Computed values

Crystal & Symmetry & Case & Functional & Remark & Result \\
\hline
wolframite InTaO4(001) surface & P2/c, monoclinic & 7.8 Å film & LDA & - & conduction band minimum below the vacuum level 4.36 eV \\
tetragonal Sc-Ni-Al compound ScNi2Al2(100) surface & P4/nmm, tetragonal & 3.8 Å film & PBEsol & - & electron work function 3.94 eV \\
rhombohedral lanthanum yttrium lutetium oxide La2YLuO6 & R3, rhombohedral & - & PBEsol & - & polycrystalline transverse sound velocity 2.652 km/s; θ_D from the mean sound velocity 355.7 K; m_h* (harmonic average over directions) 1.542 m_e \\
wurtzite MgSe & P63mc & S substituting for Se, 1 in 18 & WC & doubtful: it includes the strain energy of another functional's geometry & substitution energy E_sub -0.47 eV \\
orthorhombic lanthanum aluminum oxide La3AlO6 & Cmc21, orthorhombic & substitutional hydrogen on the oxygen site (H_O) (site 3 of 4), 1 in 24 & HSE06 & - & calculated largest eigenvalue gap in the neighborhood of the Fermi level 4.274 eV; calculated highest occupied to lowest unoccupied eigenvalue gap 1.190 eV; total spin magnetic moment of the cell 1 μB; largest local spin magnetic moment μ_spin 0.048 μB \\
Rh(001) surface & - & 17.0 Å film & r2SCAN & - & DOS within ~0.2 eV of E_F 1.355 states/eV per atom \\
tetragonal Y-Pd-Ga compound Y2Pd2Ga & P4/mbm, tetragonal & - & r2SCAN+D3(BJ)-ATM & doubtful: it includes the strain energy of another functional's geometry & formation energy -0.87 eV atom⁻¹ \\
IrCu3 & P63/mmc & - & SevenNet-l3i5 (machine-learned potential) & - & volume per atom 12.8 Å^3/atom \\
cadmium iodide CdI2 & - & neutral iodine monovacancy (V_I) in a sheet, 36-atom cell, I-rich & PBEsol & - & ΔE_f 2.63 eV \\
orthorhombic ordered Cd0.25Hg0.75As2 & C222, orthorhombic & - & HSE06 & - & calculated bandgap 0.00 eV \\
orthorhombic MgGa2GeN4 & Amm2, orthorhombic & - & LC-ωPBE & - & strong optical absorption onset E_onset at 10 μm⁻¹ 7.906 eV; reflectivity at 589 nm 8.933 %; n at 589 nm 1.853; extinction coefficient at 589 nm 0.000; n at 193 nm 2.029; extinction coefficient at 193 nm 0.000 \\
hexagonal manganese aluminum tin carbide Mn4AlSnC2 & P-6m2, hexagonal & - & PBEsol & not the ground state & elastic constant C13 106.8 GPa; elastic constant C33 262.4 GPa; elastic constant C44 90.09 GPa; largest local spin magnetic moment μ_spin 1.781 μB; Poisson's ratio (Hill) 0.275; longitudinal acoustic velocity (polycrystalline average) 6.354 km/s \\